MnPtAu2 [P4/mmm] by r2SCAN → mean Bader basin volume (Mn) 10.6 Å³, mean Bader basin volume (Pt) 18.5 Å³, mean Bader basin volume (Au) 17.9 Å³
Mn8O10Cl3 [P1] by r²SCAN+U → mean Bader basin volume (Mn) 9.0 Å³, mean Bader basin volume (O) 12.8 Å³, mean Bader basin volume (Cl) 27.7 Å³
In [R-3m] by r2SCAN → mean Bader basin volume (In) 26.3 Å³
Pb2UTeO8 [P21/c] by r2SCAN → mean Bader basin volume (Pb) 22.0 Å³, mean Bader basin volume (U) 14.7 Å³, mean Bader basin volume (Te) 8.6 Å³, mean Bader basin volume (O) 14.0 Å³